orthorhombic TiP2S6 [Fdd2] was studied in r2SCAN, where its shear modulus equals 6.9 GPa, its Young's modulus equals 17.8 GPa, its lateral contraction ratio ν equals 0.28, its density equals 2.12 g/cc, its hydrostatic bulk modulus equals 11.1 GPa and its Ranganathan–Ostoja-Starzewski anisotropy index equals 5.7.